crystal	symmetry	functional	remark	formation energy per atom [eV atom⁻¹]
Co3CuAl4	P2/m	PET-OMat-S (machine-learned potential)	-	-0.40
TiNb3S6Se2	R-3m	HSE06	doubtful: it includes the strain energy of another functional's geometry	-1.10
In<sub>4</sub>BAs<sub>4</sub>Sb	#160	PBEsol	-	0.11
CaIrIn<sub>2</sub>	#63	PBEsol	-	-0.46
C<sub>4</sub>H<sub>10</sub>F<sub>4</sub>PbS<sub>2</sub>	#14	vdW-DF3-opt1	doubtful: it includes the strain energy of another functional's geometry	-0.63
SnSiAs2	I-42d	LDA	-	0.09
Ni<sub>2</sub>CuGa	#123	PBEsol	-	-0.30
VNi7	Fm-3m	PET-OMat-S (machine-learned potential)	-	-0.08
Ca2ZnO3	P-3m1	RPA@r2SCAN	doubtful: it includes the strain energy of another functional's geometry	-2.66
Ba2PbWO6	C2/m	r2SCAN	-	-2.58
MnFe<sub>3</sub>N<sub>4</sub>	#7	r2SCAN	doubtful	-0.10
Ti<sub>2</sub>NbB<sub>4</sub>	#71	r2SCAN	-	-0.95